DFT results

With DFT-PBEsol, we obtain for S on N's site in β-Si3N4 (P63/m) (2c (on the threefold axis) N site, charge +1) (remark: its small supercell probably lowers the symmetry) a d(S–Si) for the 3 closest Si atoms of 2.10 Å and a S–Si bond-stretching force constant (3 nearest Si neighbours) of 11.9 eV/Å².